Computed values

crystal; case; theory; remark; result
amorphous oxide with a metal composition of In:Ga:Zn = 3:2:1; "O atom (neighbours Zn at 2.06 Å (which has 5 O), In at 2.15 Å (5 O), In at 2.16 Å (6 O), In at 2.24 Å (6 O); 2.68 Å from the defect) at interstitial H (charge -1; as H on metal; nearest metals In at 1.9 Å, In at 1.9 Å, Zn at 2.7 Å, In at 3.2 Å and In at 3.3 Å)"; LAK ΔSCF on r2SCAN geometries; "not checked against measurements; a learned potential made the glass; usually not the lowest form at this charge; without the cell's charged background, about 0.2 eV higher per unit of positive charge"; O 1s BE shift vs. mean O BE of the defect-free film -0.85 eV
bromellite (beryllia); beryllium–oxygen divacancy, charge 0, atom: O with 3 Be at 1.54 to 1.56 Å, 1.8 Å from the defect; HSE06 ΔSCF on r2SCAN geometries; such values missed their lab check; ΔBE(O 1s) vs. defect-free bulk -1.75 eV
m-phase HfO2(001) on an amorphous SiO2 layer; "O atom (bonded to 4 Hf at 2.12 to 2.63 Å; 2.6 Å from the defect's centre; 2.6 Å into the monoclinic HfO2 from the interface) at an O vacancy (charge -1; spin moment 1 μB; 1.5 Å into the monoclinic HfO2 from the interface) in a stack"; HSE06 ΔSCF; "atoms' shifts narrowly missed their lab check; one small model of the interface; the mean of any spin-split line"; O 1s BE shift vs. the same atom without the defect -0.33 eV
CoSi2(111) (bare, Si-Co-Si termination); "O atom (bonded to S, and to Si of the surface; one of 2 alike) of intact adsorbed SO2, coverage 0.91 per nm²"; RPBE ΔSCF on r2SCAN+rVV10 geometries; not checked against measurements; O 1s binding energy shift relative to O bonded to S in gas-phase SO2 (work function of the adsorbate-free surface added) -3.50 eV
α-aluminium oxide; Se on the O site, charge 0, atom: O with 4 Al at 1.77 to 2.06 Å, 3.9 Å from the defect; HSE06 ΔSCF on r2SCAN geometries; such values missed their lab check; ΔBE(O 1s) vs. defect-free bulk 0.40 eV
amorphous InGaZnO4 (cooled at 3 K/ps); "O atom (of a hydroxyl; neighbours Zn at 2.01 Å (which has 4 O), In at 2.28 Å (6 O), In at 2.30 Å (5 O); H at 0.987 Å; 0.99 Å from the defect) at interstitial H (charge +1; as a hydroxyl; nearest metals Zn at 2.4 Å, In at 2.6 Å, In at 2.7 Å, Zn at 2.9 Å and Zn at 3.0 Å)"; LAK ΔSCF on r2SCAN geometries; "a learned potential made the glass; without the cell's charged background, about 0.2 eV higher per unit of positive charge"; O 1s BE shift vs. mean O BE of the defect-free film 1.93 eV
(101) surface of α-cristobalite SiO2 with a single-silanol density of 4.9 nm⁻²; "O atom (in Cl3MoO; bonded to Mo) of the adsorbed product of the step O-H* + MoOCl4 → O-MoOCl3* + HCl, coverage 0.61 per nm²"; PBEsol ΔSCF on r2SCAN+rVV10 geometries; "not checked against measurements; the product may have lower forms; less sure, as electrons probably drifted into a level that the hole pulls down"; ΔEB(O 1s) relative to Mo-bonded O in MoOCl4 gas -0.72 eV
model 2 of an amorphous SiO2 film on amorphous InGaZnO4; "O atom (bonded to 1 Si at 1.65 Å and 2 In at 2.14 to 2.17 Å; 0.4 Å into the amorphous SiO2 from the interface) in a stack"; r2SCAN ΔSCF on HSE06 geometries; "atoms' shifts narrowly missed their lab check; one small model of the interface; includes this model's interface dipole"; O 1s binding energy shift relative to the average inside the amorphous InGaZnO4 1.60 eV
Al2O3/Si(001); "O atom (bonded to 2 Si at 1.72 to 1.73 Å and 1 Al at 1.97 Å; 0.2 Å into the amorphous Al2O3 from the interface) in a stack"; PBEsol ΔSCF on HSE06 geometries; "atoms' shifts narrowly missed their lab check; one small model of the interface"; "O 1s binding energy shift relative to the average inside the amorphous Al2O3 0.63 eV; O 1s binding energy shift without final-state screening, measured from the average line inside the amorphous Al2O3 1.45 eV; final-state term of ΔEB(O 1s) relative to the mean line inside the a-Al2O3 -0.82 eV"
amorphous In-Zn oxide (In:Zn = 5:1); O atom (neighbours In at 2.05 Å (which has 5 O), In at 2.06 Å (5 O), In at 2.14 Å (5 O)), defect-free, quenched sample 2; r2SCAN ΔSCF; "not checked against measurements; a learned potential made the glass"; O 1s BE shift vs. mean O BE of the defect-free film -0.21 eV
Si4O5N2/Si(001); "O atom (bonded to 2 Si at 1.62 to 1.68 Å with an angle of 124°; 0.2 Å into the Si from the interface) in a stack"; PBEsol ΔSCF on HSE06 geometries; "atoms' shifts narrowly missed their lab check; one small model of the interface; includes this model's interface dipole"; "O 1s binding energy shift relative to the average inside the amorphous Si4O5N2 -1.06 eV; O 1s binding energy shift without final-state screening, measured from the average line inside the amorphous Si4O5N2 -0.17 eV; final-state term of ΔEB(O 1s) relative to the mean line inside the a-Si4O5N2 -0.89 eV"
zircon (ZrSiO4); Al on the Si site, charge -1, atom: O with 1 Al at 1.73 Å and 2 Zr at 2.04 to 2.20 Å, 1.7 Å from the defect; HSE06 ΔSCF on r2SCAN geometries; such values missed their lab check; ΔBE(O 1s) vs. defect-free bulk -1.18 eV